Computed values

PBE gives wurtzite CuI (P6₃mc) a softest optical mode frequency at q = 0 (negative if unstable) of 38.54 cm^-1. rVV10 gives ZrS3 (P21/m) (-1% biaxial strain in the (001) plane) a softest optical mode frequency at q = 0 (negative if unstable) of 75.85 cm^-1.